| formula | system | theory | remark | result |
|---|---|---|---|---|
| non-crystalline HfO₂ with 6.7 surface OH groups per square nanometer | reaction [C6H13S]* + HfCl4 → Cl* + [C6H13S]HfCl3 at a full inhibitor layer of hexanethiol (bound by HexSH + OH* → C6H13S* + H2O; 4.2 per nm²), supercell area of 1.19 nm² | HSE06-D3(BJ)//r²SCAN+rVV10 | not checked against measurements; from a constrained structure, not a true saddle; one patch of a glass that a learned potential made; the top may be a constrained point on the way into the layer | transition-state level, with the zero of energy at the separated reactants -0.01 eV |
| non-crystalline SiO₂ with 4.1 surface OH groups per square nanometer | reaction O-H* + HfCl4 → O-HfCl3* + HCl at a full inhibitor layer of tris(dimethylamino)(methyl)silane (bound by SiMe(NMe2)3 + H* → SiC5H15N2* + C2H7N; 1.4 per nm²), supercell area of 1.45 nm² | rev-vdW-DF2//r²SCAN+rVV10 | not checked against measurements; one patch of a glass that a learned potential made; the slab has a lower form | transition-state level, with the zero of energy at the separated reactants 0.12 eV; ETS − EIS, with the adsorbed state as initial state (IS) 0.74 eV; transition-state destabilization by the inhibitor (positive if raised), inhibited minus uninhibited surface at their respective best sites 0.59 eV; reaction energy to the adsorbed products, relative to the separated reactants 0.09 eV; net reaction energy with reactants and products at infinite separation 0.33 eV |
| bare Ru(0001) | reaction Hf(OtBu)4 → C16H35HfO4* + H* (by C-H scission; Hf(OtBu)4 = tetrakis(tert-butoxo)hafnium) at a full inhibitor layer of ethanol (bound by EtOH → C2H5O* + ½ H2; 5.7 per nm²), 1.57 nm² cell | optB88-vdW//r²SCAN+rVV10 | not checked against measurements; the inhibitors move aside, over an unknown barrier | transition-state level, with the zero of energy at the separated reactants 0.97 eV; ETS − EIS, with the adsorbed state as initial state (IS) 2.12 eV; transition-state destabilization by the inhibitor (positive if raised), inhibited minus uninhibited surface at their respective best sites 2.69 eV; reaction energy to the adsorbed products, relative to the separated reactants 0.70 eV |
| a-GeO₂ | reaction Ge-O + H2O → Ge-OH + H-O of one molecule with one Ge-O bond, mean from a sample of 3 typical bonds | rev-vdW-DF2 on r²SCAN+rVV10 geometries | barely checked against measurements; a learned potential made the glass; probably about 0.2 eV too low, to judge by coupled cluster on molecules; at some sites the attacked bond doesn't fully break | ETS (vs. free gas + empty glass) 0.83 eV |
| bare W(110) | reaction HfCl4 → HfCl3* + Cl* at a full inhibitor layer of butylamine (bound by BuNH2 → C4H10N* + ½ H2; 6.1 per nm²), less one molecule per cell,, 1.48 nm² cell | rev-vdW-DF2//r²SCAN+rVV10 | not checked against measurements; from a constrained structure, not a true saddle; the inhibitors move aside, over an unknown barrier; the top may be a constrained point on the way into the layer | transition-state level, with the zero of energy at the separated reactants 1.83 eV; transition-state destabilization by the inhibitor (positive if raised), inhibited minus uninhibited surface at their respective best sites 4.45 eV |
| bare Co(0001) | reaction HfCp(NMe2)3 → Hf(NMe2)3* + C5H5* (HfCp(NMe2)3 = (cyclopentadienyl)tris(dimethylamido)hafnium), 0.84 nm² cell | optB88-vdW//r²SCAN+rVV10 | r2SCAN+rVV10 missed its lab check on barriers; from a constrained structure, not a true saddle | transition-state level, with the zero of energy at the separated reactants -0.96 eV |
| bare TiN(100) | reaction [C5H7O2]* + RuO4 → [C5H7O2]O2RuO2* at a full inhibitor layer of acetylacetone (enol) (bound by Hacac → C5H7O2* + ½ H2; 3.4 per nm²), 1.78 nm² cell | rev-vdW-DF2//r²SCAN+rVV10 | not checked against measurements | transition-state level, with the zero of energy at the separated reactants -0.13 eV; reaction energy to the adsorbed products, relative to the separated reactants -1.42 eV |
| amorphous hydrogenated silicon carbide (a-SiC:H) containing 42 at.% hydrogen (Si₄₀C₄₄H₆₀ model) | reaction Si-C + H2O → Si-OH + H-C of one molecule with one Si-C bond, at one 1.91 Å bond picked for a low product, with the attacked Si bonded to 1 H and 3 C, and the leaving C to 1 H and 3 Si at angles of 101°, 103° and 131° to the bond | r²SCAN on r²SCAN+rVV10 geometries | barely checked against measurements; the glass is a bond-switching model; probably about 0.2 eV too low, to judge by coupled cluster on molecules | ETS (vs. free gas + empty glass) 1.43 eV; ΔE‡ relative to the molecule's lowest minimum beside the bond 1.43 eV |
| trigonally bonded (sp²) a-BN | reaction B-N + HF → B-F + H-N of one molecule with one B-N bond, for cleavage of one 1.48 Å bond selected for a low transition-state energy, where the attacked B has 3 N neighbors and the departing N has 3 B neighbors, with angles of 102° and 143° to the bond at that N | r²SCAN on r²SCAN+rVV10 geometries | barely checked against measurements; the glass is a bond-switching model; probably about 0.2 eV too low, to judge by coupled cluster on molecules; the highest of 2 saddles; the H passes by way of another atom | ETS (vs. free gas + empty glass) -0.35 eV; ΔE‡ relative to the molecule's lowest minimum beside the bond 0.06 eV |
| methyl-terminated OSG (SiCOH) with Me/Si ≈ 0.67 (Si₂₇C₁₈O₄₅H₅₄ cell) | reaction Si-O + CH3OH → Si-OCH3 + H-O of one molecule with one Si-O bond, one scissile bond of 1.63 Å selected for a low-lying transition state, with 4 O around the target Si and 2 Si around the leaving O, whose other bond is at 134° to it | rev-vdW-DF2 on r²SCAN+rVV10 geometries | barely checked against measurements; the glass is a bond-switching model; probably about 0.2 eV too low, to judge by coupled cluster on molecules | ETS (vs. free gas + empty glass) 0.77 eV; ΔE‡ relative to the molecule's lowest minimum beside the bond 1.24 eV |
| clean Pt(111) | reaction [C2H5O]* + Ru(tmm)(CO)3 → [C2H5O]Ru(tmm)(CO)2* + CO (Ru(tmm)(CO)3 = tricarbonyl(trimethylenemethane)ruthenium) at a full inhibitor layer of ethanol (bound by EtOH → C2H5O* + ½ H2; 4.2 per nm²), supercell area of 1.67 nm² | optB88-vdW//r²SCAN+rVV10 | not checked against measurements; an unconfirmed saddle; the reference layer relaxed to a lower form | transition-state level, with the zero of energy at the separated reactants 1.00 eV; ETS − EIS, with the adsorbed state as initial state (IS) 1.58 eV |
| β-Si3N4(0001) with 6.0 NH2 and 6.0 NH per nm² | reaction Hf-N-H* + TaCl5 → Hf-N-TaCl4* + HCl (next cycle's ligand exchange; following N-H* + HfCl4 → N-HfCl3* + HCl and then N-HfCl3* + NH3 → N-HfCl2(NH2)* + HCl and then N-HfCl2(NH2)* + NH3 → N-HfCl(NH2)2* + HCl and then N-HfCl(NH2)2* + NH3 → N-Hf(NH2)3* + HCl; the grafted Hf is bonded to one N and two NH2 of the surface), 1.50 nm² cell | r²SCAN+rVV10 | this method missed its lab check on barriers; a higher saddle may lie on the way | ΔE‡ measured from the infinitely separated reactants -2.02 eV; Eb,rev referenced to the adsorbed products 0.59 eV |
| hydrogenated a-SiCN containing 21 atom % H (Si₄₆N₃₂C₂₆H₂₈ supercell) | reaction Si-H + NH3 → Si-NH2 + H2 of one molecule with one Si-H bond, cleavage of one 1.49 Å bond chosen for a low-lying transition state, between an attacked Si bonded to 1 H and 3 N and a leaving H bonded to 1 Si | rev-vdW-DF2 on r²SCAN+rVV10 geometries | barely checked against measurements; the glass is a bond-switching model; other bonds change too; this glass's gap and easiest reactions may be those of defects; probably about 0.2 eV too low, to judge by coupled cluster on molecules; the highest of 2 saddles | ETS (vs. free gas + empty glass) 0.60 eV; ΔE‡ relative to the molecule's lowest minimum beside the bond 1.05 eV |
| non-crystalline TiO₂ with 4.1 surface OH groups per square nanometer | reaction O-[C6H11]* + Ru(EtCp)2 → O-Ru(EtCp)* + [C6H11]EtCp (Ru(EtCp)2 = bis(ethylcyclopentadienyl)ruthenium) at a full inhibitor layer of 3-hexyne (bound by hexyne + H* → C6H11*; 2.7 per nm²), supercell area of 1.46 nm² | r²SCAN+rVV10 | not checked against measurements; a higher saddle may lie on the way; an unconfirmed saddle; one patch of a glass that a learned potential made | transition-state level, with the zero of energy at the separated reactants 2.43 eV; ETS − EIS, with the adsorbed state as initial state (IS) 3.11 eV |
| clean Cu(111) | reaction Ru(EtCp)2 → Ru(EtCp)* + EtCp* (Ru(EtCp)2 = bis(ethylcyclopentadienyl)ruthenium) at a full inhibitor layer of trichloro(propyl)silane (bound by Si(nPr)Cl3 → SiC3H7Cl2* + Cl*; 2.0 per nm²), less one molecule per cell,, supercell area of 1.48 nm² | r²SCAN+rVV10 | not checked against measurements; an unconfirmed saddle; the inhibitors move aside, over an unknown barrier | transition-state level, with the zero of energy at the separated reactants -0.03 eV; ETS − EIS, with the adsorbed state as initial state (IS) 1.24 eV; transition-state destabilization by the inhibitor (positive if raised), inhibited minus uninhibited surface at their respective best sites 0.10 eV |
| (0001) surface of wurtzite CoO bearing 5.7 bridging OH groups per square nanometre, representing cobalt native oxide | reaction Ru(EtCp)2 → C14H17Ru* + H* (by C-H scission, and then H2O leaves to the gas; Ru(EtCp)2 = bis(ethylcyclopentadienyl)ruthenium) at a full inhibitor layer of acetic acid (bound by AcOH + OH* → C2H3O2* + H2O; 5.7 per nm²), less one molecule per cell,, supercell area of 1.40 nm² | optB88-vdW//r²SCAN+rVV10 | not checked against measurements; this method nearly closes the oxide's gap | transition-state level, with the zero of energy at the separated reactants 0.62 eV; ETS − EIS, with the adsorbed state as initial state (IS) 1.62 eV; transition-state destabilization by the inhibitor (positive if raised), inhibited minus uninhibited surface at their respective best sites 0.65 eV; reaction energy to the adsorbed products, relative to the separated reactants 0.49 eV; net reaction energy with reactants and products at infinite separation 1.66 eV |
| non-crystalline Al₂O₃ with 7.2 surface OH groups per square nanometer | reaction O-[C3H9Si]* + Mo(MeCp)(CO)2(NO) → O-Mo(CO)2(NO)* + [C3H9Si]MeCp (Mo(MeCp)(CO)2(NO) = dicarbonyl(methylcyclopentadienyl)(nitrosyl)molybdenum) at a full inhibitor layer of (dimethylamino)trimethylsilane (bound by SiMe3(NMe2) + H* → SiC3H9* + C2H7N; 2.7 per nm²), less one molecule per cell,, supercell area of 1.11 nm² | ωB97M-V//r²SCAN+rVV10 | not checked against measurements; one patch of a glass that a learned potential made; the slab has a lower form | transition-state level, with the zero of energy at the separated reactants 2.47 eV; ETS − EIS, with the adsorbed state as initial state (IS) 3.54 eV; reaction energy to the adsorbed products, relative to the separated reactants 1.50 eV; net reaction energy with reactants and products at infinite separation 2.18 eV |
| amorphous WO₃, OH coverage 4.1 nm⁻² (native WOx model) | reaction MoCl5 → MoCl4* + Cl* at a full inhibitor layer of butylphosphonic acid (bound by BuPO3H2 + OH* → PC4H10O3* + H2O; 1.4 per nm²), supercell area of 1.46 nm² | rev-vdW-DF2//r²SCAN+rVV10 | not checked against measurements; from a constrained structure, not a true saddle; one patch of a glass that a learned potential made | transition-state level, with the zero of energy at the separated reactants -0.43 eV; ETS − EIS, with the adsorbed state as initial state (IS) 0.29 eV; transition-state destabilization by the inhibitor (positive if raised), inhibited minus uninhibited surface at their respective best sites 0.12 eV |
| Mo native oxide, modeled as a-MoO₃ with 4.1 OH/nm² | reaction Ru(dmpd)2 → Ru(dmpd)* + dmpd* (Ru(dmpd)2 = bis(2,4-dimethylpentadienyl)ruthenium), supercell area of 1.46 nm² | optB88-vdW//r²SCAN+rVV10 | r2SCAN+rVV10 missed its lab check on barriers; from a constrained structure, not a true saddle; one patch of a glass that a learned potential made | transition-state level, with the zero of energy at the separated reactants 0.51 eV |
| Cu2O(100) with 5.6 bridging OH per nm² (a model of copper's native oxide) | reaction O-H* + HfCpCl3 → O-Hf(C5H5)Cl2* + HCl (HfCpCl3 = trichloro(cyclopentadienyl)hafnium), 1.43 nm² cell | r²SCAN+rVV10 | this method missed its lab check on barriers | transition-state level, with the zero of energy at the separated reactants -0.74 eV |
| amorphous Hf2Si2O5N2 | reaction Hf-O + H2O → Hf-OH + H-O of one molecule with one Hf-O bond, at one 1.89 Å bond picked as typical, with the attacked Hf bonded to 3 O and 2 N, and the leaving O to 1 Si and 1 Hf at an angle of 157° to the bond | PBE0-D3(BJ) on r²SCAN+rVV10 geometries | barely checked against measurements; a learned potential made the glass; probably about 0.2 eV too low, to judge by coupled cluster on molecules; the search is unsure in glasses with a metal; the attacked bond doesn't fully break | ETS (vs. free gas + empty glass) 1.08 eV; ΔE‡ relative to the molecule's lowest minimum beside the bond 1.47 eV |
| clean Mo(110) | reaction [C5H7O2]* + Mo(NMe2)4 → NMe2* + [C5H7O2]Mo(NMe2)3* (Mo(NMe2)4 = tetrakis(dimethylamido)molybdenum) at a full inhibitor layer of acetylacetone (enol) (bound by Hacac → C5H7O2* + ½ H2; 3.3 per nm²), supercell area of 1.54 nm² | rev-vdW-DF2//r²SCAN+rVV10 | not checked against measurements; from a constrained structure, not a true saddle | transition-state level, with the zero of energy at the separated reactants 4.11 eV; ETS − EIS, with the adsorbed state as initial state (IS) 4.73 eV |
| amorphous HfSiO4 | reaction Si-O + H2 → Si-H + H-O of one molecule with one Si-O bond, lowest found in a search over such bonds | r²SCAN on r²SCAN+rVV10 geometries | barely checked against measurements; a learned potential made the glass; probably about 0.2 eV too low, to judge by coupled cluster on molecules; the search is unsure in glasses with a metal; the attacked bond doesn't fully break | ETS (vs. free gas + empty glass) 1.58 eV |
| non-crystalline Ta₂O₅ with 4.7 surface OH groups per square nanometer | reaction HfCpCl3 → Hf(C5H5)Cl2* + Cl* (HfCpCl3 = trichloro(cyclopentadienyl)hafnium), supercell area of 1.27 nm² | optB88-vdW//r²SCAN+rVV10 | r2SCAN+rVV10 missed its lab check on barriers; one patch of a glass that a learned potential made; the saddle may be that of another motion; the slab has a lower form | transition-state level, with the zero of energy at the separated reactants -1.08 eV |
| a-In₂O₃ | reaction In-O + H2O → In-OH + H-O of one molecule with one In-O bond, min. found across such bonds | rev-vdW-DF2 on r²SCAN+rVV10 geometries | barely checked against measurements; a learned potential made the glass; probably about 0.2 eV too low, to judge by coupled cluster on molecules; the search is unsure in glasses with a metal; the molecule may have easier ways to react; the attacked bond doesn't fully break | ETS (vs. free gas + empty glass) 0.40 eV |
| clean (001) surface of silicon with 2×1 periodicity | reaction BH3(g) → BH2* + H* (dissociative adsorption; BH2 goes to the As atom and H to the Si atom) at the two atoms of one dimer (bare Si and bare As), surface supercell of 2.36 nm² | r²SCAN+rVV10 | this method missed its lab check on barriers; a barrierless path may exist; a higher saddle may lie on the way; the saddle may be that of another motion | ΔE‡ measured from the infinitely separated reactants -0.95 eV |
| hydroxylated wurtzite ZnO(0001) (5.6 bridging OH/nm²) | reaction O-H* + Hf(NMe2)4 → O-Hf(NMe2)3* + HNMe2 (Hf(NMe2)4 = tetrakis(dimethylamido)hafnium), supercell area of 1.08 nm² | rev-vdW-DF2//r²SCAN+rVV10 | r2SCAN+rVV10 missed its lab check on barriers; crowded by its periodic images; the polar slab has an unscreened field | transition-state level, with the zero of energy at the separated reactants -2.50 eV |
| H-passivated Si(100)-2×1 with each dimer atom bonded to one H | reaction Si-H* + MoCl5 → Si-Cl* + MoHCl4 at a full inhibitor layer of butylphosphonic acid (bound by BuPO3H2 + H* → PC4H10O3* + H2; 5.1 per nm²), less one molecule per cell,, supercell area of 1.18 nm² | HSE06-D3(BJ)//r²SCAN+rVV10 | not checked against measurements; a structure isn't fully relaxed; from a constrained structure, not a true saddle | transition-state level, with the zero of energy at the separated reactants 1.32 eV; transition-state destabilization by the inhibitor (positive if raised), inhibited minus uninhibited surface at their respective best sites 1.58 eV |
| hydrogenated amorphous silicon nitride (a-SiN:H, 20 at.% H, Si₄₄N₆₂H₂₆ supercell) | reaction Si-N + HF → Si-F + H-N of one molecule with one Si-N bond, at one representative 1.76 Å Si–N bond, attacked Si coordinated by 4 N, leaving N by 1 H and 2 Si at 103° and 121° to that bond | r²SCAN+rVV10 | barely checked against measurements; the glass is a bond-switching model; probably about 0.2 eV too low, to judge by coupled cluster on molecules; the attacked bond doesn't fully break | ETS (vs. free gas + empty glass) 0.63 eV; ΔE‡ relative to the molecule's lowest minimum beside the bond 0.79 eV |
| a-SiBCN containing 8 at.% H (Si₂₈B₂₄N₅₄C₈H₁₀ cell) | reaction B-N + HF → B-F + H-N of one molecule with one B-N bond, reaction at one typical bond 1.51 Å long, with 2 N and 1 C around the attacked boron and 1 B and 2 Si around the outgoing nitrogen, whose remaining bonds lie 124° and 140° from the reacting bond | r²SCAN on r²SCAN+rVV10 geometries | barely checked against measurements; the glass is a bond-switching model; this glass's gap and easiest reactions may be those of defects; probably about 0.2 eV too low, to judge by coupled cluster on molecules; the attacked bond doesn't fully break | ETS (vs. free gas + empty glass) 0.85 eV; ΔE‡ relative to the molecule's lowest minimum beside the bond 0.43 eV |
| a-SiO₂ (1 OH per 6 Si, Si₃₆O₇₅H₆ supercell) | reaction Si-O + H2 → Si-H + H-O of one molecule with one Si-O bond, mean from a sample of 3 typical bonds | r²SCAN+rVV10 | barely checked against measurements; the glass is a bond-switching model; probably about 0.2 eV too low, to judge by coupled cluster on molecules | ETS (vs. free gas + empty glass) 2.64 eV; ΔE‡ relative to the molecule's lowest minimum beside the bond 2.39 eV |